DFT results

compound  space group  system  theory  remark  result
bare Al(111)  -  Sn atom (bonded to 2 N, and to Al of the surface) of intact adsorbed Sn(NMe2)4, coverage 0.91 per nm²  r²SCAN on r²SCAN+rVV10 geometries  partly dissociated, with a bond stretched by over 18%; at best metastable, as a reacted form is lower  ground-state QTAIM charge of Sn 1.23 e; final-state partial charge on Sn from Bader analysis, including the charge of the core hole 1.33 e; adsorbate Bader electron gain in the core-hole state (overstates charge transfer) 0.80
Ga1 In1 O4 Zn1  P2/m  Hf-on-In substitution paired with a Ga-site vacancy, with its cations ordered, on the In site with 6 O neighbours at a mean 2.19 Å, net spin 1 μB at charge +1 and 2 μB at charge 0, in a metastable form at charge +1  HSE06  may be a broken-symmetry spin state; one charge is never the lowest (negative U)  generalized coordinate change ΔQ, charge states +1/0 3.01 amu^½ Å; ΔR_max between charge states +1 and 0 0.15 Å
CH₃CH₂I(ads) → C₂H₅(ads) + I(ads) on Ru(0001) with 0.6 nm⁻² of preadsorbed para-cymene  -  1.59 nm² cell, cymene: p-cymene  optB88-vdW//rev-vdW-DF2  the same calculation in rev-vdW-DF2 missed its lab check on clean surfaces' barriers; the clean surface's cell may differ in width  TS energy shift, covered minus clean surface, gas-referenced 0.38 eV
Mg1 O1  -  Mg-site vacancy, net spin 1 μB at charge -1 and 0 μB at charge -2  DD-r²SCAN  from an extrapolated curve; such barriers missed their lab check, and real ones can be far lower  classical barrier to hole trapping by the defect in charge state -2, from configuration-coordinate curves 0.17 eV